| Crystal | Symmetry | Functional | Intrinsic resistivity at 300 K [μΩ cm] | experiment |
|---|---|---|---|---|
| AlB2-type ZrB2 | - | PBEsol | 5 | resistivity = 9.2 μΩ cm (298 K) |
| orthorhombic CeNi4Si | Cmmm | PBEsol | 21 | - |
| cubic ZrNiZn2 | F-43m | r²SCAN | 52 | - |
| CaF | P4/nmm | r²SCAN | 6 | - |
| tetragonal HfZrAu | I4mm | r²SCAN | 27 | - |
| tetragonal LiNi2P2 | I4/mmm | PBEsol | 19 | - |
| hexagonal BaPdBi | P6_3/mmc | r²SCAN | 47 | - |
| tetragonal SrMg2Pd2 | I4/mmm | r²SCAN | 6 | - |